With DFT-PBEsol, we obtain for a neutral Ga vacancy (site 1 of 3) in Ga3Al3P4As2 (P3m1) (48-atom cell, from the pure elements) an energy of formation of 4.2 eV. With DFT-r2SCAN, we obtain for the neutral O vacancy (VO) (site 2 of 5) in Mg2AsPO7 (Cm) (55-atom cell, from the pure elements) an energy of formation of 2.8 eV.